Computed values

HSE06@PBE gives tetragonal ordered Hf0.5Zr0.5O2 [P-4m2] (+0.5% biaxial strain parallel to (001)) a calculated Eg (direct) of 6.333 eV.